Computed values

orthorhombic BaCaZnP2 [Cmc2_1], (010) facet, outermost layer Ba, subsurface P, from the bulk band edges by r2SCAN+rVV10 -> electron affinity (EA) 1.62 eV
double perovskite Sr2MgMoO6 [I4/m], (001) facet, outermost layer Sr2O2, subsurface MgMoO4, from the bulk band edges by HSE06 -> electron affinity (EA) 1.87 eV
tetragonal Sr2SnO4 [P4_2/ncm], (110) facet, outermost layer Sr2SnO4, subsurface O, from the bulk band edges by HSE06 -> electron affinity (EA) 1.08 eV
triclinic Na4SnO4 [P-1], (011) facet, outermost layer Na, subsurface NaO, from the bulk band edges by HSE06 -> electron affinity (EA) 1.77 eV
MgNiO2 [P4/mmm], (001) surface, ending in NiO over MgO, from the bulk band edges by HSE06 -> electron affinity (EA) 1.44 eV
γ-CuMoO4 [P-1], (010) facet, outermost layer O, subsurface MoO, Cu, O, O and O, from the bulk band edges by HSE06 -> electron affinity (EA) 4.90 eV
Ca5MnO6 [C2/m], (101) surface, ending in Ca5MnO6 over Ca5MnO6, from the bulk band edges by r2SCAN+U -> electron affinity (EA) 0.17 eV
orthorhombic CaAgF3 [Pnma], (010) facet, outermost layer a half-occupied layer of AgF, subsurface F, from the bulk band edges by HSE06 -> electron affinity (EA) 3.57 eV